Formula	Symmetry	System	Theory	Result
cubic Hg4Te3Se	No. 215	Sb_Te, x_Sb = 16.7%	DFT (r2SCAN)	lattice constant a 6.468 Å; mean distance from the doped site to its 4 nearest neighbours 2.729 Å; change in volume per atom -0.750 %
rock-salt hafnium carbide	No. 225	N_C, site fraction 1/16	DFT-LDA	lattice constant a 4.571 Å; mean distance from the doped site to its 6 nearest neighbours 2.288 Å; change in volume per atom -0.386 %